Compound	Space group	Case	Functional	Remark	Result
α-Al2O3	R-3c, rhombohedral	Ge on the Al site paired with the H interstitial (Ge_Al–H_i), charge -1, spin 1/2, about C3 symmetry, nucleus: O with 4 Al at 1.84 to 1.99 Å, 5.09 Å from the atom with the most spin, mean of 3 alike	DD-PBE0 on HSE06 geometries	-	isotropic ¹⁷O hyperfine coupling a -3.12 MHz; axial ¹⁷O hyperfine coupling b (A∥ = a + 2b) -0.53 MHz; quadrupole coupling eQVzz/h of ¹⁷O 2.78 MHz; net spin on the atom (in its Voronoi cell) 0.003 electrons
alpha-quartz SiO2	-	F interstitial paired with the F interstitial (F_i–F_i), charge -1, spin 1/2, about C1 symmetry, nucleus: O with 2 Si at 1.61 to 1.62 Å, 2.61 Å from the atom with the most spin	HSE06	this charge is never the stable one; HSE06, which gave the structure, may spread the hole too far	isotropic ¹⁷O hyperfine coupling a -10.2 MHz; axial ¹⁷O hyperfine coupling b (A∥ = a + 2b) -4.41 MHz; quadrupole coupling eQVzz/h of ¹⁷O -5.54 MHz; field-gradient asymmetry η 0.16; net spin on the atom (in its Voronoi cell) 0.023 electrons; net s spin on the atom (in its PAW sphere) 0.001 electrons
monoclinic HfO2	-	Mo interstitial (Mo_i), charge +2, spin 1, about Ci symmetry, nucleus: O with 4 Hf at 2.16 to 2.30 Å, 3.12 Å from the atom with the most spin, mean of 2 alike	PBEsol on HSE06 geometries	the ground state is unsure	isotropic ¹⁷O hyperfine coupling a -3.31 MHz; axial ¹⁷O hyperfine coupling b (A∥ = a + 2b) -1.72 MHz; quadrupole coupling eQVzz/h of ¹⁷O -0.70 MHz; net spin on the atom (in its Voronoi cell) 0.027 electrons
monoclinic ZrO2	-	Si on the Zr site (Si_Zr), charge -1, spin 1/2, about C1 symmetry, nucleus: O with 3 Zr at 2.08 to 2.18 Å, 2.69 Å from the atom with the most spin	HSE06	-	isotropic ¹⁷O hyperfine coupling a -25.3 MHz; axial ¹⁷O hyperfine coupling b (A∥ = a + 2b) -3.49 MHz; quadrupole coupling eQVzz/h of ¹⁷O 0.90 MHz; field-gradient asymmetry η 0.48; net spin on the atom (in its Voronoi cell) 0.038 electrons; net s spin on the atom (in its PAW sphere) 0.003 electrons
wurtzite ZnO	P63mc, hexagonal	Mg on the Zn site paired with a vacant Zn site (Mg_Zn–Va_Zn), charge +1, spin 3/2, about Cs symmetry, nucleus: O with 3 Zn at 2.00 to 2.01 Å, with the most spin, mean of 2 alike	DD-PBE0 on HSE06 geometries	-	isotropic ¹⁷O hyperfine coupling a -16.9 MHz; axial ¹⁷O hyperfine coupling b (A∥ = a + 2b) -40.6 MHz; quadrupole coupling eQVzz/h of ¹⁷O -12.8 MHz; net spin on the atom (in its Voronoi cell) 0.827 electrons
InGaZnO4	P2/m, monoclinic	Hg on the Ga site (Hg_Ga), Ga and Zn ordered in rows, charge 0, spin 1/2, about Cs symmetry, nucleus: O with 1 Ga at 1.85 Å, 2 Zn at 1.95 to 2.18 Å and 1 Hg at 2.21 Å, 2.88 Å from the atom with the most spin, mean of 2 alike	r²SCAN on HSE06 geometries	in a test radical the isotropic part was over 25% off the all-electron value	isotropic ¹⁷O hyperfine coupling a -19.2 MHz; axial ¹⁷O hyperfine coupling b (A∥ = a + 2b) -17.3 MHz
HfZrO4	Pc, monoclinic	Si on the Hf site (Si_Hf), polar orthorhombic phase, Hf and Zr in alternate (001) planes, charge -1, spin 1/2, about C1 symmetry, nucleus: O with 1 Si at 1.69 Å and 2 Zr at 2.09 to 2.27 Å, 1.69 Å from the atom with the most spin	PBEsol on HSE06 geometries	-	isotropic ¹⁷O hyperfine coupling a -33.3 MHz; axial ¹⁷O hyperfine coupling b (A∥ = a + 2b) -6.06 MHz; quadrupole coupling eQVzz/h of ¹⁷O -3.17 MHz; net spin on the atom (in its Voronoi cell) 0.040 electrons